an O vacancy with added S near the interface of amorphous Al2O3 on amorphous InGaZnO4, 0.2 Å into the amorphous InGaZnO4 from interface 1
functional: HISS
remark: one site in one model; a metastable level in HSE06; the glass itself may hold the carrier; the same calculation in HSE06 missed its lab check
E(+2/+1) − E_V, with E_V of amorphous InGaZnO₄: 3.37 eV

interstitial H near the a-SiO₂/a-InGaZnO₄ interface in structure model 2, within amorphous SiO₂, 1.5 Å off interface 1, attached to 1 O in charge state q = +1, to 1 O in charge state q = -1
functional: HISS
remark: one site in one model; a metastable level in HSE06; includes a wider rearrangement of the stack; the H stays a proton, with its electrons on the stack's own atoms; the same calculation in HSE06 missed its lab check
E(0/-1) − E_V, with E_V of amorphous InGaZnO₄: 3.26 eV